When Ba$_2$NF (space group I4$_1$/amd) is calculated with r²SCAN, the electron density of states mass is 0.53 m_e, the effective density of conduction states at 300 K is 9.5e+18 per cm³, the distance to the next conduction band is 0.75 eV, the hole mass is 0.77 m_e, the hole density of states mass is 2.4 m_e and the effective density of valence states at 300 K is 9.3e+19 per cm³.
When K$_2$ZrTe$_3$ (space group P2$_1$/c) is calculated with r2SCAN+rVV10, the electron density of states mass is 1.0 m_e, the effective density of conduction states at 300 K is 2.6e+19 per cm³, the distance to the next conduction band is 0.01 eV, the hole mass is 0.78 m_e, the hole density of states mass is 4.5 m_e and the effective density of valence states at 300 K is 2.4e+20 per cm³.
When Rb3Pb2I2Br5 (space group I4/mmm) is calculated with r2SCAN+rVV10, the electron density of states mass is 0.78 m_e, the effective density of conduction states at 300 K is 1.7e+19 per cm³, the distance to the next conduction band is 0.00 eV, the hole mass is 0.36 m_e, the hole density of states mass is 0.76 m_e and the effective density of valence states at 300 K is 1.7e+19 per cm³.
We ran r2SCAN+U on V$_2$MoSiO$_6$ (space group P1) and found that its electron density of states mass is 4.8 m_e, its effective density of conduction states at 300 K is 2.7e+20 per cm³, its distance to the next conduction band of its spin is 1.60 eV, its distance to the conduction bottom of the other spin is 1.25 eV, its hole mass is 4.4 m_e and its hole density of states mass is 3.0 m_e.
We ran r2SCAN+U on KCeTiO4 (space group P4/nmm) and found that its electron density of states mass is 2.0 m_e, its effective density of conduction states at 300 K is 7.3e+19 per cm³, its distance to the next conduction band of its spin is 0.00 eV, its distance to the conduction bottom of the other spin is 0.02 eV, its hole mass is 5.5 m_e and its hole density of states mass is 3.2 m_e.
We ran r²SCAN on Cs$_2$CuAuF$_8$ (space group Immm) and found that its electron density of states mass is 31 m_e, its effective density of conduction states at 300 K is 4.4e+21 per cm³, its distance to the next conduction band is 1.32 eV, its hole mass is 25 m_e, its hole density of states mass is 25 m_e and its effective density of valence states at 300 K is 3.1e+21 per cm³.
When K$_2$HfGe$_2$O$_7$ (space group C2/c) is calculated with r²SCAN, the electron density of states mass is 0.45 m_e, the effective density of conduction states at 300 K is 7.7e+18 per cm³, the distance to the next conduction band is 0.61 eV, the hole mass is 4.3 m_e, the hole density of states mass is 5.9 m_e and the effective density of valence states at 300 K is 3.6e+20 per cm³.
When langasite-type La$_3$Ga$_5$ZrO$_{14}$ is calculated with r²SCAN, the electron density of states mass is 0.47 m_e, the effective density of conduction states at 300 K is 8.2e+18 per cm³, the distance to the next conduction band is 0.84 eV, the hole mass is 4.2 m_e, the hole density of states mass is 7.3 m_e and the effective density of valence states at 300 K is 5e+20 per cm³.
We ran r2SCAN+U on ZnFeIrO$_6$ (space group P$\bar{3}$1c) and found that its electron density of states mass is 3.5 m_e, its effective density of conduction states at 300 K is 1.6e+20 per cm³, its distance to the next conduction band of its spin is 0.00 eV, its hole mass is 2.5 m_e, its hole density of states mass is 4.0 m_e and its effective density of valence states at 300 K is 2e+20 per cm³.
When CaIn$_2$S$_4$ (space group Cccm) is calculated with r²SCAN, the electron density of states mass is 0.69 m_e, the effective density of conduction states at 300 K is 1.4e+19 per cm³, the distance to the next conduction band is 0.75 eV, the hole mass is 0.88 m_e, the hole density of states mass is 1.7 m_e and the effective density of valence states at 300 K is 5.5e+19 per cm³.
We ran r2SCAN+rVV10 on C$_7$H$_5$NOS (space group P$\bar{1}$) and found that its electron density of states mass is 4.4 m_e, its effective density of conduction states at 300 K is 2.3e+20 per cm³, its distance to the next conduction band is 0.09 eV, its hole mass is 7.9 m_e, its hole density of states mass is 6.0 m_e and its effective density of valence states at 300 K is 3.7e+20 per cm³.
When Al$_5$Sb$_3$Po$_3$ (space group Pmm2) is calculated with r2SCAN+rVV10, the electron density of states mass is 0.20 m_e, the effective density of conduction states at 300 K is 2.3e+18 per cm³, the distance to the next conduction band is 0.22 eV, the hole mass is 0.45 m_e, the hole density of states mass is 1.2 m_e and the effective density of valence states at 300 K is 3.2e+19 per cm³.
When C$_{22}$H$_{18}$Br$_2$N$_2$O$_8$ (space group C2/m) is calculated with r2SCAN+rVV10, the electron density of states mass is 5.9 m_e, the effective density of conduction states at 300 K is 3.6e+20 per cm³, the distance to the next conduction band is 0.69 eV, the hole mass is 20 m_e, the hole density of states mass is 12 m_e and the effective density of valence states at 300 K is 1.1e+21 per cm³.
When Ba$_2$NdWO$_6$ (space group C2/m) is calculated with r2SCAN+U, the electron density of states mass is 1.7 m_e, the effective density of conduction states at 300 K is 5.6e+19 per cm³, the distance to the next conduction band of its spin is 0.15 eV, the hole mass is 3.2 m_e, the hole density of states mass is 4.2 m_e and the effective density of valence states at 300 K is 2.1e+20 per cm³.
When C15H12O2S (space group P-1) is calculated with r2SCAN+rVV10, the electron density of states mass is 6.0 m_e, the effective density of conduction states at 300 K is 3.7e+20 per cm³, the distance to the next conduction band is 0.02 eV, the hole mass is 4.6 m_e, the hole density of states mass is 6.7 m_e and the effective density of valence states at 300 K is 4.4e+20 per cm³.
We ran r2SCAN+U on Ra$_2$YCu$_2$CoO$_7$ (space group Pmmm) and found that its electron density of states mass is 2.1 m_e, its effective density of conduction states at 300 K is 7.4e+19 per cm³, its distance to the next conduction band of its spin is 0.01 eV, its hole mass is 0.59 m_e, its hole density of states mass is 2.9 m_e and its effective density of valence states at 300 K is 1.2e+20 per cm³.